First-principles data

Mn2Ga [I4/mmm]; r2SCAN; largest atomic moment 3.68 μB; magnetisation 0.00 T; size of the spin polarisation at Fermi level 0.00 %; lead of parallel spins over the best other order -22.8 meV per magnetic atom [observed: Mn2Ga (D0_22, I4/mmm): saturation magnetisation 0.59 T (298 K)]
BaMgSb2 [Pnma]; r²SCAN+rVV10; density 5.19 g/cm³; energy above competing phases -5 meV/atom; cohesive energy 3.35 eV/atom; states at Fermi level 0.01 per eV per atom
gallium silicide (GaSi3) [I-42d]; r2SCAN; volume 21.0 Å³ per atom
magnesium nickel manganese oxide (Mg4NiMn3O8) [C222]; r²SCAN+U; gain of a spin spiral over the lowest collinear order 1.0 meV per magnetic atom; twist of the spin spiral 145 ° per nm; period of the spin spiral 25 Å; angle from collinear of the spiral's nearest spins that turn 80 °
copper manganese scandium oxide (Cu5MnSc6O13) [P-6m2]; r²SCAN+U; volume 12.5 Å³ per atom
FeAl2 intermetallic [P4/mmm]; r2SCAN; volume 15.4 Å³ per atom
ScTeI7 [P-1]; r²SCAN+rVV10; density 4.89 g/cm³; energy above competing phases 7 meV/atom; cohesive energy 2.58 eV/atom
Ti2W13Fe [R-3m]; r2SCAN; formation energy 0.00 eV per atom
titanium niobium sulfide (TiNb4S8) [R3m], double counting: fixed, bands: pbesol, kelvin: 600; PBEsol+DMFT at 600 K with a fixed double counting, paramagnetic; paramagnet's gap by DMFT 0.0 eV; mass enhancement by DMFT 1.21; electronic heat capacity coefficient γ by DMFT, per formula unit 3.8 mJ/(mol K²); paramagnet's largest lasting local moment along one axis by DMFT 0.20 μB; largest instantaneous local moment along one axis by DMFT 1.67 μB
cubic NiO, (100) surface; r2SCAN; ionization potential 4.78 eV [observed: NiO (Fm-3m): ionisation energy 5.4 eV]
NiSc2SbO6 [P-1]; r²SCAN+U+rVV10; formation energy -2.67 eV per atom
PoBr3 [P-1]; r²SCAN+rVV10; density 5.34 g/cm³; cohesive energy 2.18 eV/atom
beryllium zinc phosphide (Be3Zn3P4) [Pmm2]; PBEsol; shear modulus 45 GPa; Young's modulus 115 GPa
Y2GeAs2 [P3m1]; r2SCAN; density 5.41 g/cm³; energy above competing phases 181 meV/atom; cohesive energy 4.84 eV/atom; states at Fermi level 0.15 per eV per atom
vanadium iron gallium silicide (V5Fe10Ga4Si) [I4/m], (130) surface; r2SCAN; surface energy 2.39 J/m²
Ti3W2B4C3 [P-6m2], (20-23) surface; r2SCAN; surface energy 3.41 J/m²
LiAlCl4 [P21/c]; PBE0; formation energy -1.81 eV per atom
copper iron indium oxide (CuFeInO4) [P2_1/m]; r²SCAN+U; bulk modulus 169 GPa
niobium nickel silicide (Nb3NiSi2) [Cmcm]; r2SCAN; calculated band gap 0.00 eV
zinc manganese vanadium nitride (Zn3MnVN4) [Cm]; r2SCAN; formation energy -0.46 eV per atom
strontium magnesium oxide (SrMg2O3) [Immm]; PET-MAD, harmonic, on a structure that the potential relaxed and DFT didn't; lowest optical phonon at Γ (negative if imaginary) by a learned potential 118 cm⁻¹; highest phonon at Γ without the LO shift by a learned potential 575 cm⁻¹; lowest phonon among the waves that double the cell (negative if imaginary) by a learned potential 71 cm⁻¹; most imaginary phonon (negative, or 0 if there is none) by a learned potential 0 cm⁻¹; top of the phonon spectrum by a learned potential 688 cm⁻¹; mean phonon frequency by a learned potential 345 cm⁻¹
copper rhodium oxide (CuRh2O4) [Pnma]; r²SCAN+U; shear modulus 68 GPa; Young's modulus 184 GPa
Zn7Be7Se10S4 [Cc]; r2SCAN; bulk modulus 76 GPa
magnesium iron nickel antimonide (MgFe2Ni3Sb3) [Imm2], u: 6.2, double counting: fixed, bands: r2scan, kelvin: 600; r²SCAN+DMFT at 600 K with U = 6.2 eV and a fixed double counting; magnetic ions' share of the states at the poorer edge of the gap by DMFT, taken as 0 if there is no gap or a wide band sets it 0.00 %